crystal  symmetry  functional  remark  energy of mixing from Zr2TaSe6 and Hf2TaSe6 in the R-3 structure [meV/atom]
HfZrTaSe6  R3  HSE06+D3(BJ)  doubtful: it includes the strain energy of another functional's geometry  -0.242